First-principles data

K2VCl4F2 in C2/m by r2SCAN+U+rVV10 => b-axis hole effective mass 5.3 m₀, effective hole mass along the crystallographic c axis 7.2 m₀
Fr2NiF4 in I4/mmm, tetragonal by r2SCAN+U => m* of holes parallel to the (001) plane 4.7 m₀
YIrH6 in R-3m by r²SCAN => m* of holes parallel to the (001) plane 0.40 m₀, effective hole mass along the crystallographic c axis 0.32 m₀
ScInWO6 in P-31c, trigonal by r²SCAN => m* of holes parallel to the (001) plane 9.2 m₀, effective hole mass along the crystallographic c axis 1.8 m₀
Ca2AuP in R3m, rhombohedral by r2SCAN+rVV10 => m* of holes parallel to the (001) plane 2.7 m₀, effective hole mass along the crystallographic c axis 0.92 m₀
C13H17BCl2N2 in Cc, monoclinic by r2SCAN+rVV10 => b-axis hole effective mass 3.5 m₀, hole effective mass at 9° from the c axis 24 m₀
reedmergnerite (NaSi3BO8) by r²SCAN => effective hole mass along a direction 10 degrees from the crystallographic b axis 11 m₀, hole mass along an axis tilted 15° from [111] 22 m₀, hole mass along an axis tilted 13° from [10−1] 46 m₀
CsRbAl2Br8 in R-3 by r2SCAN+rVV10 => m* of holes parallel to the (001) plane 8.7 m₀, effective hole mass along the crystallographic c axis 6.8 m₀
AgIn2AsTe2 in I-4m2, tetragonal by r2SCAN+rVV10 => m* of holes parallel to the (001) plane 0.38 m₀, effective hole mass along the crystallographic c axis 0.60 m₀
NaAlCrF6 in Imma, orthorhombic by r2SCAN+U => m_h* along a 7.8 m₀, b-axis hole effective mass 42 m₀
C16H14O10 in P-1, triclinic by r2SCAN+rVV10 => effective hole mass along a direction 6 degrees from the crystallographic b axis 2.4 m₀, hole mass along an axis tilted 28° from [11−1] 9.1 m₀, hole mass along an axis tilted 14° from [101] 18 m₀
Mg2Zr5O12 in P-1, triclinic by r²SCAN => hole mass along an axis tilted 17° from [110] 2.9 m₀, effective mass of holes at 8° to the ab-plane normal 6.2 m₀, hole mass along an axis tilted 18° from [1−10] 9.8 m₀
C9H10N2S in P-1, triclinic by r2SCAN+rVV10 => hole effective mass at 2° from the c axis 4.8 m₀, effective hole mass along a direction 10° from the a axis 16 m₀
SrYF5 in C2/c, monoclinic by r²SCAN => effective hole mass along a direction 23° from the a axis 2.3 m₀, hole mass along an axis tilted 12° from [101] 6.3 m₀, b-axis hole effective mass 9.9 m₀
Na3Lu(CO3)3 in Ama2 by r²SCAN => m_h* along a 1.8 m₀, effective hole mass along the crystallographic c axis 4.7 m₀, b-axis hole effective mass 7.2 m₀
Zn3WN4 in Pmn21, orthorhombic by r²SCAN => b-axis hole effective mass 1.3 m₀, effective hole mass along the crystallographic c axis 1.7 m₀, m_h* along a 1.8 m₀
AcSbBr6 in C2/m by r2SCAN+rVV10 => hole mass along an axis tilted 4° from [10−1] 0.50 m₀, hole mass along an axis tilted 3° from [101] 0.82 m₀, b-axis hole effective mass 3.5 m₀
Sr2GaGeP in P21/m, monoclinic by r2SCAN+rVV10 => b-axis hole effective mass 0.081 m₀, effective mass of holes at 7° to the ab-plane normal 0.72 m₀, effective hole mass along a direction 7° from the a axis 1.4 m₀
SrMoON2 in P1, triclinic by r²SCAN => effective mass of holes at 23° to the bc-plane normal 0.79 m₀, hole mass along an axis tilted 30° from [01−1] 1.1 m₀, hole mass along an axis tilted 4° from [111] 5.2 m₀
RbHgIrCl6 in P312, trigonal by r2SCAN+rVV10 => m* of holes parallel to the (001) plane 5.6 m₀, effective hole mass along the crystallographic c axis 8.5 m₀
CsCdCmTe3 in Cmcm by r2SCAN+rVV10 => m_h* along a 0.26 m₀, effective hole mass along the crystallographic c axis 1.8 m₀, b-axis hole effective mass 2.3 m₀
Tl2CdSnS4 in I-42m by r2SCAN+rVV10 => m* of holes parallel to the (001) plane 0.44 m₀, effective hole mass along the crystallographic c axis 1.9 m₀
Sr2BiPtO6 in C2/m, monoclinic by r²SCAN => effective hole mass along the crystallographic c axis 1.5 m₀, b-axis hole effective mass 2.0 m₀, m_h* (⊥ bc plane) 25 m₀
Rb3AuCl2 in I4/mmm, tetragonal by r2SCAN+rVV10 => m* of holes parallel to the (001) plane 0.76 m₀